- 4H-carborundum, (Mg_Si–Al_Si) defect complex, 4H polytype, charge 0, spin 3/2, on the hexagonal site of Si and the quasi-cubic site of Si, about Cs symmetry, nucleus: C with 3 Si at 1.86 Å and 1 Mg at 2.13 Å, 3.42 Å from the atom with the most spin, mean of 2 alike: HSE06 isotropic ¹³C hyperfine coupling a 13.2 MHz, axial ¹³C hyperfine coupling b (A∥ = a + 2b) 13.9 MHz, net spin on the atom (in its Voronoi cell) 0.445 electrons, net s spin on the atom (in its PAW sphere) 0.014 electrons, net p spin on the atom (in its PAW sphere) 0.244 electrons
- cubic diamond (carbon), (H_i–Mg_C) defect complex, charge 0, spin 1/2, about Cs symmetry, nucleus: C with 4 C at 1.47 to 1.56 Å, 1.47 Å from the atom with the most spin, mean of 2 alike: HSE06 isotropic ¹³C hyperfine coupling a -11.3 MHz, axial ¹³C hyperfine coupling b (A∥ = a + 2b) 2.04 MHz, net spin on the atom (in its Voronoi cell) 0.008 electrons, net s spin on the atom (in its PAW sphere) -0.002 electrons, net p spin on the atom (in its PAW sphere) 0.001 electrons
- monoclinic HfO2 (P21/c), C on O's site next to Ca on Hf's site, charge 0, spin 1, on the O site with 3 Hf at a mean 2.08 Å, about C1 symmetry, nucleus: C with 1 O at 1.33 Å, 3 Hf at 2.34 to 2.75 Å and 1 Ca at 2.42 Å, part of the defect and with the most spin: HSE06 isotropic ¹³C hyperfine coupling a 60.4 MHz, axial ¹³C hyperfine coupling b (A∥ = a + 2b) -31.9 MHz, net spin on the atom (in its Voronoi cell) 1.251 electrons, net s spin on the atom (in its PAW sphere) 0.039 electrons, net p spin on the atom (in its PAW sphere) 0.631 electrons
- alpha-aluminum(III) oxide (R-3c), (Cl_O–C_O) defect complex, charge 0, spin 1/2, about C1 symmetry, nucleus: C with 4 Al at 1.90 to 1.97 Å, part of the defect and with the most spin: r²SCAN on HSE06 geometries (remark: in a test radical the isotropic part was over 25% off the all-electron value) isotropic ¹³C hyperfine coupling a 91.6 MHz, axial ¹³C hyperfine coupling b (A∥ = a + 2b) 66.7 MHz